With r2SCAN meta-GGA, we obtain for Ca3LaAs3 (P213) a ρ_calc of 4.34 g/cm³, an energy relative to the most stable decomposition products of -5 meV/atom and a cohesive energy of the solid of 4.20 eV atom⁻¹. Calculations on Ra2CaMoO6 (Fm-3m, cubic) with HSE06 hybrid DFT yield a computed band gap of 3.5 eV. With r2SCAN meta-GGA, we obtain for In2W2O5 (P2_1/c, monoclinic) a formation enthalpy of -1.7 eV atom⁻¹. Calculations on Al2Nb8V5Te24 (R-3m, rhombohedral) with r2SCAN+rVV10 yield a formation enthalpy of -0.5 eV atom⁻¹. Calculations on Co3Bi (Cmcm, orthorhombic) with r2SCAN+rVV10 yield a ρ_calc of 10.19 g/cm³, an energy relative to the most stable decomposition products of 385 meV/atom, a cohesive energy of the solid of 4.00 eV atom⁻¹ and a N(EF) of 0.75 per eV per atom. Calculations on Pd2Au2MoTe5 (P-1, triclinic) with r2SCAN+rVV10 yield a volume of 23 Å^3/atom. Calculations on Zn3Fe2Al4Te12 (Cm, monoclinic) with r2SCAN+rVV10 (remark: the magnetic order is undecided) yield a max. atomic moment of 3.29 μ_B, a saturation magnetization of 0.00 T, an abs(P(EF)) of 0.00 % and a min(E_non-FM) − EFM of -4 meV per magnetic atom. Calculations on WMo2O7 (P2_1, monoclinic) with r2SCAN+rVV10 (remark: the magnetic order is undecided) yield a magnetic moment of 0.0 μ_B/atom. Calculations on AlB2O4(OH) (P21/c) with HSE06 hybrid DFT yield a computed smallest direct gap of 8.28 eV. Calculations on LiMo2O4 (Cc, monoclinic) with r2SCAN+U yield a bulk elastic modulus of 91 GPa. With r2SCAN meta-GGA, we obtain for YCo3Si (P4/nmm, tetragonal) (remark: the magnetic order is undecided) a max. atomic moment of 2.16 μ_B, a saturation magnetization of 0.70 T, an abs(P(EF)) of 32 % and a min(E_non-FM) − EFM of 0.0 meV per magnetic atom. With r2SCAN+rVV10, we obtain for Hf4S5 (Pmn2_1, orthorhombic) a ρ_calc of 8.65 g/cm³, an energy relative to the most stable decomposition products of 45 meV/atom, a cohesive energy of the solid of 6.40 eV atom⁻¹ and a N(EF) of 0.24 per eV per atom. With r2SCAN meta-GGA, we obtain for Cd2Sc2O5 (C2/m, monoclinic) a volume of 13 Å^3/atom. Calculations on Sc2Ta2N (P-1, triclinic) with r2SCAN meta-GGA (remark: the magnetic order is undecided) yield a max. atomic moment of 0.14 μ_B, a saturation magnetization of 0.02 T, an abs(P(EF)) of 2 % and a min(E_non-FM) − EFM of 3 meV per magnetic atom. Calculations on Er2Mn3Ru4B6 (R-3m) with r2SCAN meta-GGA yield a ρ_calc of 8.74 g/cm³, an energy relative to the most stable decomposition products of 37 meV/atom and a N(EF) of 0.36 per eV per atom. Calculations on CaNi2O3(O2) (Pmmn, orthorhombic) with HSE06 hybrid DFT yield an E (HSE06) of 113 GPa, a shear modulus (HSE06) of 43 GPa, a bulk modulus K at the HSE06 level of 105 GPa and a specific stiffness (E/ρ) of 29.2 GPa cm³/g. Calculations on V3CoNi2Si3 (P2_1/c, monoclinic) with r2SCAN meta-GGA yield a max. atomic moment of 1.25 μ_B, a saturation magnetization of 0.00 T and an abs(P(EF)) of 0.00 %. With r2SCAN+rVV10, we obtain for In3P2 (P-4m2) a magnetic moment of 0.0 μ_B/atom. Calculations on the (010) surface of Cu(SO2)4(AsF6)2 (P21/c) with r2SCAN+rVV10 yield an E_surf of 0.1 J m⁻². With r2SCAN+U, we obtain for Ni3NbO6 (Pbcn, orthorhombic) a ρ_calc of 5.84 g/cm³ and an energy relative to the most stable decomposition products of 45 meV/atom. Calculations on Os3TaO8 (Immm, orthorhombic) with r2SCAN meta-GGA yield a volume of 11 Å^3/atom. With r2SCAN meta-GGA, we obtain for CuWO3 (P4mm, tetragonal) a formation enthalpy of -1.8 eV atom⁻¹. With r2SCANh, we obtain for AuGaTe2 (I-42m) a volume of 32 Å^3/atom. Calculations on LiNbN2 (R-3m, rhombohedral) with SCAN yield a volume of 10 Å^3/atom.